DFT results

At the TASK level, interstitial-type H defect near the boundary of non-crystalline Al2O3 on non-crystalline SiO2 (d = 2.6 Å from interface 1 into a-Al2O3, bonding: 1 O (q = +1), 2 Al (q = -1)) (remark: one site in one model; includes a wider rearrangement of the stack; the H stays a proton, with its electrons on the stack's own atoms; its depth differs with its charge; the same calculation in HSE06 missed its lab check) shows an effective correlation energy U (charge 0) of -3.68 eV.
At the r²SCAN level, an In atom (neighbours O at 2.10, 2.12, 2.15 and 2.23 Å; H at 1.84 Å; nearest metal In at 3.17 Å; 1.84 Å from the defect) at an O vacancy holding two H (charge 0; as two H on metals; the missing O was bonded to 3 In and 1 Zn; nearest metals In at 2.2 Å, Zn at 2.2 Å, In at 2.3 Å, In at 2.5 Å and Ga at 3.2 Å) in non-crystalline In–Ga–Zn oxide with [In]:[Ga]:[Zn] = 4:1:1 (remark: not checked against measurements; a learned potential made the glass; with the core hole its sign may differ) shows an initial-state In 1s binding-energy shift (relative to its element's mean in the defect-free film) of 0.32 eV and an initial-state In 1s binding-energy shift (relative to the same atom without the defect) of 0.07 eV.
According to rev-vdW-DF2, the dissociation of adsorbed CH3CH(CH3)OH into adsorbed CH3CH(CH2)OH and H on CH3-precovered Ru(0001) (5.9 CH3 per nm²) (1.02 nm² surface supercell) (remark: this method missed its lab check on clean surfaces' barriers; any barrier to entering the layer is left out) has an energy of the transition state relative to the gas-phase reactant of 0.29 eV.
At the LAK on r2SCAN geometries level, an O atom (bonded to 4 In; 3.13 Å from the defect) at an O vacancy holding one H (charge +1; as H on metal; the missing O was bonded to 3 In and 1 Ga; nearest metals In at 2.0 Å, In at 2.4 Å, Ga at 2.5 Å, In at 2.6 Å and In at 2.8 Å) in amorphous In-Ga-O with In:Ga = 3:1 (remark: such values missed their lab check; a learned potential made the glass; includes a lasting rearrangement of the glass; the sign means little, as η is near 1) shows a quadrupole coupling C_Q of ¹⁷O of -1.85 MHz.
According to HSE06//r2SCAN+rVV10, the reaction HF(g) → HF(surface, split or whole) on rearranged bare β-Si3N4(0001) after HF adsorption to a coverage of 0.7 nm⁻² (surface unit cell of 1.50 nm²) (remark: not checked against measurements; its edge-sharing tetrahedra may be unusually reactive) has a mean reaction energy (from zero up to this coverage) of -4.13 eV.
According to optB88-vdW//rev-vdW-DF2, AlI on the Al/Rh-terminated (110) surface of RhAl at an initial Cl coverage of 6.9 atoms nm⁻² (1.01 nm² surface supercell) (remark: the same calculation in rev-vdW-DF2 missed its lab check on clean surfaces; an adsorbed state may be short-lived) has an adsorption energy (negative if bound) of -3.22 eV and a change in adsorption energy from the clean surface (positive if weaker) of -0.18 eV.
At the HSE06 on r2SCAN geometries level, an In atom (bonded to 5 O at 2.09 to 2.26 Å) in non-crystalline In–Ga–Zn oxide with [In]:[Ga]:[Zn] = 2:1:2 (pristine, quenched model 7) (remark: such values missed their lab check, which had only other elements; a learned potential made the glass) shows a quadrupole coupling C_Q of ¹¹⁵In of 146 MHz.
According to r²SCAN, an O atom (bonded to 4 In at 2.10 to 2.32 Å) in non-crystalline In2O3 (pristine, quenched model 5) (remark: such values missed their lab check; a learned potential made the glass) has a quadrupole coupling C_Q of ¹⁷O of 2.79 MHz and a field-gradient asymmetry η of 0.47.
At the r²SCAN level, an O atom (bonded to 4 In; 3.16 Å from the defect) at interstitial H (charge -1; as H on metal; nearest metals In at 1.9 Å, In at 2.0 Å, In at 2.2 Å, In at 3.0 Å and Zn at 3.3 Å) in amorphous In-Zn oxide (In:Zn = 2:1) (remark: such values missed their lab check; a learned potential made the glass; usually not the lowest form at this charge; includes a lasting rearrangement of the glass) shows a quadrupole coupling C_Q of ¹⁷O of 3.32 MHz and a field-gradient asymmetry η of 0.54.
At the HSE06 on r2SCAN geometries level, an O atom (bonded to 1 Ga and 3 Zn; 3.08 Å from the defect) at interstitial H (charge -1; as a hydroxyl; nearest metals Ga at 2.3 Å, Zn at 2.3 Å, Zn at 2.6 Å, Zn at 2.7 Å and Zn at 2.8 Å) in amorphous In-Ga-Zn oxide (In:Ga:Zn = 1:3:6) (remark: such values missed their lab check; a learned potential made the glass; metals trap two of the electrons, and in HSE06 such forms are almost never as stable as charge +1) shows a quadrupole coupling C_Q of ¹⁷O of -4.29 MHz.
According to r2SCAN on HSE06 geometries, the F_O–Ca_Y center in cubic Y2O3 (Ia-3, #206) (charge +1, spin 1/2, on the Y site with 6 O at a mean 2.28 Å, about C1 symmetry, nucleus: O with 4 Y at 2.24 to 2.34 Å, 2.84 Å from the atom with the most spin) (remark: in a test radical the isotropic part was over 25% off the all-electron value) has an isotropic ¹⁷O hyperfine coupling a of -12.9 MHz and an axial ¹⁷O hyperfine coupling b (A∥ = a + 2b) of -15.6 MHz.
At the PBEsol ΔSCF on r2SCAN+rVV10 geometries level, a Cl atom (bonded to Ta) of intact adsorbed TaCl5 on bare Mo(110) (coverage 0.89 per nm²) (remark: not checked against measurements; at best metastable, as a reacted form is lower; a charge-transfer final state, so the main line may lie higher) shows a core-level Cl 2p3/2 binding-energy shift (relative to Cl bonded to Ta in gaseous TaCl5, a mean over 5 such atoms, after adding the adsorbate-free surface's work function) of -3.67 eV.
At the B3LYP-D4/C-PCM level, transition state 2 of the GeH(OH)2-SiH3 + NH2O⁻ reaction in aqueous solution (Ge–Si scission, cluster model of SiGe) (3 further explicit waters, etchant at 1 mol/L, associative path; at this point: Ge-Si breaks) shows a Ge-Si distance (bond to the leaving group) of 3.253 Å and a magnitude of the imaginary frequency of 122 cm-1.
At the r²SCAN level, S diffusion along the coincidence interface of Ru(0001) with N-terminated TiN(111) (16:13 surface unit cells, twist angle 13.9°, in-plane strain in TiN of 0.3% and 0.3%) (remark: this method missed its lab check; an idealized interface) shows a migration barrier of the pair of substitutional S and a vacancy on Ru sites (along [2-1-10]) of 1.83 eV and a migration barrier of the pair of substitutional S and a vacancy on Ru sites (along [01-10]) of 1.83 eV.
According to transition-state theory on HSE06-D3(BJ)//r2SCAN+rVV10, the reaction SbH* → Sb* + H* (decomposition of an adsorbed fragment; the group's H moves to a surface Ge atom that is three or more bonds from its site) bridging neighbouring atoms of two dimers in one row (Ge and Ge) on otherwise clean Ge(001)-(2×1) surface (surface cell area 2.56 nm²) (remark: r2SCAN+rVV10 missed its lab check on barriers) has a log10 of the rate constant of crossing the barrier in s⁻¹ (300 °C) of 2.2, a log10 of the rate constant of crossing the barrier in s⁻¹ (400 °C) of 4.0 and a log10 of the rate constant of crossing the barrier in s⁻¹ (500 °C) of 5.2.
According to r2SCAN+rVV10, polar orthorhombic (Pca21) HfO2 with Sr on 6.25% of the cation sites and compensating vacancies on 3.12% of the O sites ((001) film at -2% biaxial strain, one quasi-random Hf30Sr2O62 cell, uniform polarization reversal through the tetragonal structure) (remark: not checked against measurements; the tetragonal structure is distorted) has a switching barrier of 80.8 meV per formula unit, an energy of the reversed state relative to the start, with the dopants left in place of 80.2 meV per formula unit and a spontaneous polarization (half the charge switched along c) of 45.6 μC/cm².
At the DD-r2SCAN level, the Cd_Ga–Cd_Ga center in wurtzite GaN (total magnetic moment 2 μB for q = 0 and 1 μB for q = -1) shows a transition level above valence band (0/-1) of 0.60 eV and a transition level below conduction band (0/-1) of 3.09 eV.
At the ωB97M-V/SMD//B3LYP-D4 level, the intermediate in the aqueous cleavage of the Si-O bond of Si(OH)3-OH by HF2⁻ (2 further explicit waters, etchant at 1 mol/L, associative path; at this point: adduct) shows a Si-O Wiberg bond order (bond to the leaving group) of 0.52, an intrinsic atomic orbital charge on the central Si of 1.91 e, an intrinsic atomic orbital charge on the leaving O of -0.85 e and a Si-F Wiberg bond order (new bond) of 0.47.
According to PBEsol (partly with r2SCAN force constants) + T-matrix and Boltzmann transport, Cr_Ga in β-Ga2O3 (octahedrally coordinated Ga site, +1 charge state, spin with 2 unpaired electrons, without carrier scattering, 1e20 cm⁻³ defects, averaged over crystal directions) (remark: the same calculation in r2SCAN missed its lab check on dopants that give free carriers; leaves out scattering by the defect's spin or reorientation; the change in the bonds probably reaches beyond the atoms calculated; sensitive to a small gap between the defect's levels) has a lattice thermal conductivity at 300 K (with only the defect's mass change) of 16.9 W/(m K).
According to HSE06 on r2SCAN geometries, a Ga atom (bonded to 4 O at 1.81 to 1.91 Å) in amorphous In-Ga-Zn oxide (In:Ga:Zn = 2:3:1) (defect-free, quenched sample 4) (remark: such values missed their lab check; a learned potential made the glass; the sign means little, as η is near 1) has a quadrupole coupling C_Q of ⁷¹Ga of 16.0 MHz.
At the DD-PBE0 on r2SCAN geometries level, Co interstitial in a-Al2SiO5 (lowest-energy site per supercell, averaged over supercells) (remark: not checked against measurements; a learned potential made the glass) shows a transition level above valence band (+2/+1) of 4.99 eV and a transition level above valence band (+1/-1) of 5.73 eV.
According to r²SCAN, Os hopping between interstitial positions in hexagonal Ti3SiC2 (P63/mmc, #194) (remark: not checked against measurements) has a migration barrier (within the (001) plane) of 1.25 eV, a upper bound on the migration barrier (in all three dimensions) of 9.41 eV and a solution energy at the highest saddle (against bulk Os) of 2.11 eV.
According to RPBE on r2SCAN+rVV10 geometries, a shorted capacitor of wurtzite Al0.86Sc0.14N (0001) between N-ended VN(111) electrodes (8 cation planes thick, ordered alloy with zigzag chains of the rarer cation, rock-salt VN strained to fit the film, abrupt single-domain model) (remark: the same calculation in r2SCAN+rVV10 missed its lab check; an electrode reconstructed; includes any change in the interface's bonding) has a change in the electron barrier on polarization switching (pointing away from the electrode minus toward it) of -0.14 eV.
At the HSE06 (relaxed in HSE06) level, an interstitial O2 in amorphous InGaZnO_x (In:Ga:Zn = 1:4:1) (remark: a learned potential made the glass; not checked against measurements, and a related check on crystals missed) shows a standard deviation over sites beside voids of the effective correlation energy U of 0.46 eV.